| Crystal | Symmetry | System | Functional | Remark | Result |
|---|---|---|---|---|---|
| trigonal Pb2SnSeTe2 | P3m1 | neutral point defect Te_i, 24-site supercell | rSCAN | - | calculated max. energy gap near EF 0.255 eV; calculated HOMO-LUMO gap 0.255 eV |
| monoclinic PtTe5 (100) surface | P2/m | 15.3-Å-thick slab | vdW-DF3-opt2 | doubtful: it includes the strain energy of another functional's geometry | surface formation energy 0.41 J m-2 |
| cubic Hf2C | Fd-3m | point defect Ti_Hf, substitution level 1/32 | BLYP | - | calculated HOMO-LUMO gap 0.000 eV |
| Ir2In5 | - | (001) slab, ≈11 Å thick, In → La substitution at the outermost In sites | hybrid DFT (HSE06) | - | work function Φ 4.04 eV |
| YScN2 | I41/amd | (001) surface, 7.0 Å film | DFT-LDA | - | ionization potential (IP) 3.64 eV |
| monoclinic MgTl2SiTeSe3 | Cm | - | hybrid DFT (HSE06) | - | mean atomic volume 29.2 Å³ per atom |
| tetragonal Sc4TiAl3 | P4/mmm | neutral point defect v_Ti, 32-atom host supercell, chemical potentials taken from the elemental phases | PET-OMat-S (machine-learned potential) | - | formation energy E_f 0.16 eV |
| orthorhombic TiMo3Te8 | Pmm2 | neutral point defect F_i, 24-atom host supercell, chemical potentials taken from the elemental phases | DFT (r2SCAN) | doubtful: it includes the strain energy of another functional's geometry | formation energy E_f -2.12 eV |
| orthorhombic Co4BC | Fdd2 | - | DFT (PBEsol) | - | mean atomic volume 9.0 Å³ per atom |
| monoclinic Ge3SiC4 (010) surface | Cm | 9.8-Å-thick slab | DFT-LDA | - | work function Φ 4.93 eV |
| SrIr2Si2 | - | (100) film, about 8 Å thick (on the ordered crystal's own axes), with Ru for the outermost Ir | TASK | - | density of states N(E) averaged over approximately EF ± 0.2 eV 0.431 states/eV per atom |
| MgPb2S3 | P-3m1 | - | HISS | - | electron band mass 0.30 m0 |
| hexagonal TiNiSi | P-62m | - | SevenNet-0 (machine-learned potential) | - | G_VRH 65.58 GPa; Young's modulus E in the Hill approximation 175.3 GPa; elastic modulus C11 249.9 GPa; elastic modulus C12 126.7 GPa; elastic modulus C13 151.9 GPa; elastic modulus C33 255.4 GPa |
| tetragonal Sn5Ge11 | P-4m2 | neutral point defect v_Sn (site 3 of 3), tin-rich, 32 atoms/cell | AM05 | doubtful: it includes the strain energy of another functional's geometry | formation energy E_f 1.51 eV |
| tetragonal Ta7Nb (100) surface | I4/mmm | 9.3-Å-thick slab | vdW-DF2 | - | work function Φ 4.98 eV |
| rhombohedral SrNbO3 | R-3c | neutral point defect v_Nb, 40-site supercell | DFT (r2SCAN) | doubtful | density of states N(E) averaged over approximately EF ± 0.4 eV 0.135 states/eV per atom |